Task: estimate the rev-vdW-DF2 result for Si2Cl6 on tetragonal MoSi2(112), Si-terminated, precovered with CO (8.1 nm⁻²) (simulation cell of 1.24 nm² in the surface plane) (remark: the surface itself rearranges; the layer rearranges into a lower form than its reference; an adsorbed state may be short-lived; the layer has a lower arrangement that the search missed; may include a further rebuilding of the surface).
Answer: d_max(Cl-Si) within the adsorbate 2.07 Å and intra-adsorbate Si–Si bond length 2.34 Å

Task: estimate the rev-vdW-DF2 result for SiHCl3 adsorbed on Si-terminated NiSi2(111) precovered with 7.8 CO per nm² (1.15 nm² cell) (remark: the surface itself rearranges; the layer rearranges into a lower form than its reference; the layer is metastable).
Answer: d_max(Cl-Si) within the adsorbate 2.06 Å and Si–H bond distance in the adsorbate 1.48 Å